Q: What does r2SCAN meta-GGA give for cubic Y2RhIr (space group #225)?
A: The minimum yttrium–iridium bond distance d_min is 2.96 angstrom and the minimum yttrium–rhodium bond distance d_min is 2.96 angstrom.

Task: estimate the r2SCAN meta-GGA result for hexagonal MoPdP2 (space group #194).
Answer: minimum molybdenum–phosphorus bond distance d_min 2.45 angstrom and minimum palladium–phosphorus bond distance d_min 2.49 angstrom

Task: estimate the r2SCAN+U result for tetragonal CsV4Se8O24Cl (space group #79).
Answer: minimum vanadium–oxygen bond distance d_min 1.64 angstrom, minimum selenium–oxygen bond distance d_min 1.67 angstrom, minimum selenium–chlorine bond distance d_min 3.01 angstrom and minimum cesium–chlorine bond distance d_min 3.54 angstrom

Q: What does r2SCAN meta-GGA give for orthorhombic ScTiSi2 (space group #38)?
A: The NN Si–Si separation is 2.41 angstrom, the minimum scandium–silicon bond distance d_min is 2.64 angstrom and the minimum titanium–silicon bond distance d_min is 2.66 angstrom.

Q: What does r2SCAN meta-GGA give for trigonal AgAuTa2S4 (space group #164)?
A: The minimum gold–sulfur bond distance d_min is 2.33 angstrom, the minimum silver–sulfur bond distance d_min is 2.40 angstrom and the minimum tantalum–sulfur bond distance d_min is 2.46 angstrom.

Task: estimate the r2SCAN meta-GGA result for Au6InSb (space group P4/mmm).
Answer: NN Au–Au separation 2.95 angstrom, minimum gold–indium bond distance d_min 2.95 angstrom and minimum gold–antimony bond distance d_min 2.95 angstrom

Task: estimate the r2SCAN+rVV10 result for K2TlYCl6 (space group P21/c).
Answer: minimum yttrium–chlorine bond distance d_min 2.63 angstrom, minimum potassium–chlorine bond distance d_min 3.08 angstrom and minimum thallium–chlorine bond distance d_min 3.10 angstrom

Task: estimate the r2SCAN+rVV10 result for TlLaGeS4 (space group P21/m).
Answer: minimum germanium–sulfur bond distance d_min 2.18 angstrom, minimum lanthanum–sulfur bond distance d_min 2.90 angstrom and minimum thallium–sulfur bond distance d_min 3.22 angstrom

Task: estimate the r2SCAN meta-GGA result for monoclinic CsSi(P2O7)F (space group #4).
Answer: minimum phosphorus–oxygen bond distance d_min 1.48 angstrom, minimum silicon–fluorine bond distance d_min 1.67 angstrom and minimum cesium–fluorine bond distance d_min 3.04 angstrom

Task: estimate the r2SCAN+rVV10 result for tetragonal La2BeSb4 (space group #115).
Answer: minimum beryllium–antimony bond distance d_min 2.53 angstrom, NN Sb–Sb separation 3.08 angstrom and minimum lanthanum–beryllium bond distance d_min 3.24 angstrom

Task: estimate the r2SCAN meta-GGA result for Sr2AlVO6 (space group Fm-3m).
Answer: minimum vanadium–oxygen bond distance d_min 1.88 angstrom, minimum aluminum–oxygen bond distance d_min 1.91 angstrom and minimum strontium–oxygen bond distance d_min 2.68 angstrom

Task: estimate the r2SCAN meta-GGA result for orthorhombic YScGaGe (space group #38).
Answer: minimum gallium–germanium bond distance d_min 2.57 angstrom, minimum yttrium–germanium bond distance d_min 2.91 angstrom and minimum scandium–germanium bond distance d_min 2.92 angstrom